DFT results

1. CrSb (chromium antimonide) [#216], pressure: 10 GPa: PBE total magnetic moment per atom 1.50 μB/atom
2. HfNiAs (hafnium nickel arsenide) [#62]: PBE total magnetic moment per atom 0.00 μB/atom
3. Ti2NiB2 [Cmcm]: PBE total magnetic moment per atom 0.00 μB/atom
4. Sc2SbFeO6 [#8]: PBEsol total magnetic moment per atom 0.50 μB/atom
5. Mn-Cu-Cd-Al compound Mn3Cu3CdAl5 [#99]: PBEsol total magnetic moment per atom 0.55 μB/atom
6. Tl2Pb2FeO6 (thallium lead iron oxide) [#139]: PBE total magnetic moment per atom 0.32 μB/atom
7. Tl2MnCoBr6 (thallium manganese cobalt bromide) [#164], +2.25% biaxial strain in (0001), no Poisson relaxation: PBEsol total magnetic moment per atom 0.80 μB/atom
8. W2TiReS8 (tungsten titanium rhenium sulfide) [#156], uniaxially strained by -1% along [11-20]: PBE+D3(BJ) total magnetic moment per atom 0.03 μB/atom
9. FeCoB2 [P21/m], +3% uniaxial strain along [001]: PBEsol total magnetic moment per atom 0.28 μB/atom
10. MnSn2 [I4/mcm], +0.5% uniaxial strain along [100]: PBE total magnetic moment per atom 0.73 μB/atom
11. Y2NiTiO6 (yttrium nickel titanium oxide) [#14]: r2SCAN total magnetic moment per atom 0.20 μB/atom
12. Mn-Ag-Al compound Mn2AgAl [#123], antiferromagnetic order between adjacent (001) planes: PBEsol total magnetic moment per atom 0.00 μB/atom
13. EuOsC2 (europium osmium carbide) [#63]: PBE+U total magnetic moment per atom 1.75 μB/atom
14. Cs2TlFeF6 (cesium thallium iron fluoride) [#225]: HSE06 total magnetic moment per atom 0.50 μB/atom
15. CaCr4S8 (calcium chromium sulfide) [#166], FM: HSEsol total magnetic moment per atom 0.80 μB/atom
16. Ru-Ir-Co compound Ru3Ir2Co [#164], uniaxially strained by -0.75% along [0001]: r2SCAN total magnetic moment per atom 0.38 μB/atom